Simulation summary

reconstructed m-HfO₂(001) with S_O substitutions at 11.4 nm⁻², introduced after reconstruction of the bare surface, recoil ejection of Hf from the surface, outward normal recoil of Hf (2 Hf-O, 5 Hf-S surface bonds, depth 1.36 Å below the top atom), cell area 1.06 nm², 0 K by r2SCAN molecular dynamics (remark: not checked against measurements) => estimated kinetic energy of outward center-of-mass motion of escaped HfS₂ for a recoil of 21.3 eV 0.35 eV, estimated kinetic energy of outward center-of-mass motion of escaped HfS₃ for a recoil of 25.1 eV 5.26 eV